Computed values

Task: estimate the DFT-r2SCAN result for Ta2RuPt [No. 123].
Answer: real permittivity ε′ at 633 nm 9.3 and dielectric loss factor ε″ at 633 nm wavelength 21

Task: estimate the DFT-r2SCAN result for MgZn2Ga5 [No. 71].
Answer: real permittivity ε′ at 633 nm -37 and dielectric loss factor ε″ at 633 nm wavelength 35

Q: What does DFT-r2SCAN give for Sr2Cu3GaAl4 [No. 115]?
A: The real permittivity ε′ at 633 nm is -6.0 and the dielectric loss factor ε″ at 633 nm wavelength is 18.

Task: estimate the DFT-r2SCAN result for BaCu5GaP2 [P4/mmm].
Answer: real permittivity ε′ at 633 nm 1.9 and dielectric loss factor ε″ at 633 nm wavelength 12

Task: estimate the DFT-r2SCAN result for CoIrCuSi [F-43m].
Answer: real permittivity ε′ at 633 nm -5.7 and dielectric loss factor ε″ at 633 nm wavelength 15

Q: What does r2SCAN+U give for CaMn3Ga4O12 [No. 204]?
A: The real permittivity ε′ at 633 nm is 4.0 and the dielectric loss factor ε″ at 633 nm wavelength is 0.30.

Q: What does DFT-r2SCAN give for Zn2Ga2Sn [No. 139]?
A: The real permittivity ε′ at 633 nm is -44 and the dielectric loss factor ε″ at 633 nm wavelength is 33.

Task: estimate the DFT-r2SCAN result for La3Rh2 [No. 167].
Answer: real permittivity ε′ at 633 nm 2.2 and dielectric loss factor ε″ at 633 nm wavelength 17

Task: estimate the DFT-r2SCAN result for Y2CoPtSi4 [No. 38].
Answer: real permittivity ε′ at 633 nm 2.9 and dielectric loss factor ε″ at 633 nm wavelength 12

Task: estimate the r2SCAN+rVV10 result for Ca2BiSb [R3m].
Answer: real permittivity ε′ at 633 nm 16 and dielectric loss factor ε″ at 633 nm wavelength 11

Task: estimate the DFT-r2SCAN result for CaPd3Au2 [P6/mmm].
Answer: real permittivity ε′ at 633 nm -8.6 and dielectric loss factor ε″ at 633 nm wavelength 20

Q: What does DFT-r2SCAN give for Sr2LaIn3 [No. 65]?
A: The real permittivity ε′ at 633 nm is -9.1 and the dielectric loss factor ε″ at 633 nm wavelength is 21.

Q: What does DFT-r2SCAN give for Rh2GaP [No. 14]?
A: The real permittivity ε′ at 633 nm is 8.9 and the dielectric loss factor ε″ at 633 nm wavelength is 18.

Q: What does DFT-r2SCAN give for ZrRhIn2 [No. 139]?
A: The real permittivity ε′ at 633 nm is -1.9 and the dielectric loss factor ε″ at 633 nm wavelength is 27.

Q: What does DFT-r2SCAN give for BaAg3In3 [No. 59]?
A: The real permittivity ε′ at 633 nm is -9.0 and the dielectric loss factor ε″ at 633 nm wavelength is 14.

Task: estimate the DFT-r2SCAN result for ScPd3Ga [No. 63].
Answer: real permittivity ε′ at 633 nm 0.90 and dielectric loss factor ε″ at 633 nm wavelength 13

Task: estimate the DFT-r2SCAN result for SrCaLa2Co [No. 123].
Answer: real permittivity ε′ at 633 nm -3.9 and dielectric loss factor ε″ at 633 nm wavelength 16

Task: estimate the DFT-r2SCAN result for Mg4Au5Ga [No. 123].
Answer: real permittivity ε′ at 633 nm -29 and dielectric loss factor ε″ at 633 nm wavelength 18

Task: estimate the DFT-r2SCAN result for Ca2PtIn8 [P4/mmm].
Answer: real permittivity ε′ at 633 nm -21 and dielectric loss factor ε″ at 633 nm wavelength 23

Task: estimate the DFT-r2SCAN result for WFe4Ni [No. 216].
Answer: real permittivity ε′ at 633 nm -3.7 and dielectric loss factor ε″ at 633 nm wavelength 29

Task: estimate the DFT-r2SCAN result for SnNb3O6 [No. 193].
Answer: real permittivity ε′ at 633 nm 9.2 and dielectric loss factor ε″ at 633 nm wavelength 2.1

Task: estimate the DFT-r2SCAN result for β-MoGe2.
Answer: real permittivity ε′ at 633 nm 34 and dielectric loss factor ε″ at 633 nm wavelength 32

Task: estimate the DFT-r2SCAN result for EuPt4B [No. 191].
Answer: real permittivity ε′ at 633 nm -1.4 and dielectric loss factor ε″ at 633 nm wavelength 21

Task: estimate the DFT-r2SCAN result for HfIrAl [No. 189].
Answer: real permittivity ε′ at 633 nm 12 and dielectric loss factor ε″ at 633 nm wavelength 18